First-principles data

Compound	Space group	System	Theory	Remark	Result
MgCd4S3Se2	P1	neutral cadmium monovacancy (VCd) (site 3 of 4), 30 atoms per supercell, pure elements as reference	mBEEF	doubtful: it includes the strain energy of another functional's geometry	ΔE_f 4.01 eV
Zr2Al2Si2C5	R-3m	oxygen substitutional on carbon (OC) (4-fold site), substituted fraction x = 1/15	DFT-r2SCAN	-	DOS near E_F (about ±0.4 eV) 0.147 states/eV per atom
Cs3MoO3F3	R3	chlorine substitutional on oxygen (ClO), substituted fraction x = 1/9	r2SCAN+D3(BJ)	-	net spin magnetisation per cell 1 Bohr magnetons
MgRh2	Fd-3m	-	WC	-	DOS near E_F (about ±0.4 eV) 1.088 states/eV per atom
OsHBr6	C2/m	-	DFT (LDA)	-	net magnetic moment μ 0.00 μB/atom
Hf4PdCu	P4/mmm	neutral H interstitial, 54-atom cell, from the pure elements	DFT (LDA)	doubtful: it includes the strain energy of another functional's geometry	ΔE_f -1.08 eV
SnSi6CGe6	Cm	-	DFT (LDA)	-	DOS near E_F (about ±0.4 eV) 0.080 states/eV per atom
ordered Mg0.75Zn0.25O	R3m	-	MVS	-	calculated largest spacing between adjacent energy levels near the Fermi level 3.470 eV; calculated energy gap between occupied and unoccupied states 3.470 eV